Computed values

PET-OMat-S (machine-learned potential) predicts that HfY [C2/m] has a cell volume per atom of 26.7 Å3/atom.

PBEsol predicts that the Zn_Al defect (next to 8 Al and 4 W) in Al6WNb [P4/mmm] (with 2.08% zinc) has a mean density of states in a window of roughly ±0.4 eV centred on EF of 0.399 states/eV per atom.